Calculated properties

1. MgFe2O4 (P2/m), Ti substituting for Fe, 1 in 8: hybrid DFT (HSE06) calculated highest occupied to lowest unoccupied eigenvalue gap 1.580 eV, total spin moment per cell 4 μB, highest spin magnetic moment among all atomic sites 3.895 μB
2. ScGe₂TaO₈ (#82), W(Ta), substituted fraction x = 1/4: DFT (r2SCAN) calculated highest occupied to lowest unoccupied eigenvalue gap 1.453 eV
3. clinohedrite (CaH₂ZnSiO₅), N(O) (site 5 of 5), substituted fraction x = 1/20: GW (G0W0 from HSE06) calculated highest occupied to lowest unoccupied eigenvalue gap 3.984 eV
4. Ga₆Al₂N₃As₅ (#1): hybrid DFT (HSE06) (remark: doubtful: the step to a band edge, which was taken from another method's bands, may not hold here) calculated highest occupied to lowest unoccupied eigenvalue gap 0.123 eV
5. BeTi (Pm-3m), neutral Ti vacancy, 64-atom cell: r2SCAN+D3(BJ)-ATM calculated highest occupied to lowest unoccupied eigenvalue gap 0.000 eV
6. VNbO₄ (#13), S(O) (next to 2 Nb and 1 V), substituted fraction x = 1/16: r2SCAN+rVV10 calculated highest occupied to lowest unoccupied eigenvalue gap 0.542 eV
7. Pd₂AgS₃ (#164), Se(S), substituted fraction x = 1/18: mBEEF calculated highest occupied to lowest unoccupied eigenvalue gap 0.187 eV
8. AgHg₂AlTe₄ (#121), Au(Hg), substituted fraction x = 1/8: DFT-PBEsol calculated highest occupied to lowest unoccupied eigenvalue gap 0.000 eV
9. In₂GaP₃ (#31), Pᵢ⁰, calculated in a cell of 24 atoms: DFT-PBEsol calculated highest occupied to lowest unoccupied eigenvalue gap 0.000 eV
10. sodium iodate (NaIO₃) (#62), V(Na)⁰, calculated in a cell of 40 atoms: r2SCAN0 calculated highest occupied to lowest unoccupied eigenvalue gap 3.505 eV, total spin moment per cell 1 μB, highest spin magnetic moment among all atomic sites 0.491 μB
11. ordered NbAs₀.₅P₀.₅ (#5): hybrid DFT (HSE06) calculated highest occupied to lowest unoccupied eigenvalue gap 0.000 eV
12. Ba₂SrPbSe₄ (#10), V(Se)⁰ (next to 3 Ba, 2 Pb and 1 Sr), calculated in a cell of 32 atoms: evGW0@r2SCAN calculated highest occupied to lowest unoccupied eigenvalue gap 2.092 eV
13. Ga₆P₃As₂Sb (#6), V(Ga)⁰ (site 1 of 6), calculated in a cell of 24 atoms: DSH calculated highest occupied to lowest unoccupied eigenvalue gap 0.000 eV
14. HfZr4Zn5 (P4/mmm): r2SCAN+D3(BJ) calculated highest occupied to lowest unoccupied eigenvalue gap 0.000 eV
15. ordered In₀.₅Ga₀.₂₅Al₀.₂₅Sb (#115), Al(Ga)⁰, calculated in a cell of 32 atoms: DFT-PBEsol calculated highest occupied to lowest unoccupied eigenvalue gap 0.158 eV
16. InGa₆As₆Sb (#8), In(Ga)⁰ (site 1 of 6), calculated in a cell of 42 atoms: DFT (r2SCAN) calculated highest occupied to lowest unoccupied eigenvalue gap 0.000 eV